In₆Te₂Se₃S [Cm], two-dimensional (2D) nanosheet, 1L by PET-OMAD-S+D3(BJ) (machine-learned potential) -> formation energy -0.3 eV/atom
AgCuAl [P3m1], (11-20) surface, 7.0 Å film by RPBE -> calculated band gap 0.0 eV
Hg2Mg3S4Se [R3m], (11-20) surface, 4.1 Å film by PET-OMat-S (machine-learned potential) -> surface energy 0.3 J/m2
Bi2Se3, neutral Se vacancy (3-fold site) in a sheet, 35-atom cell by DFT (PBE) -> height between the outermost atoms 7.005 Å, mean outward shift of the defect site's first shell of neighbours -0.068 Å, largest shift of a host atom 0.123 Å
Sr₄HfZrTi₂O₁₂ [I4/mmm] by DFT-LDA (remark: doubtful: it includes the strain energy of another functional's geometry) -> energy of mixing from Sr2HfTiO6 and Sr2ZrTiO6 in the P4/mmm structure 0.049 meV/atom
ScGaAlN₃ [P3m1], neutral native nitrogen interstitial, 36-atom cell, chemical potentials of the pure elements by DFT (PBE) -> formation energy 2.5 eV
BaSrIn₂O₅ [Cc], neutral indium vacancy (4-fold site), 36-atom supercell by DFT (r2SCAN) -> net spin moment of the cell 3 μB, largest spin moment on one atom 0.760 μB
(11-20)-oriented Hg₄ZnSeTe₄ surface [R3m], 6.7 Å thick layer by DFT-LDA -> calculated smallest direct gap 0.943 eV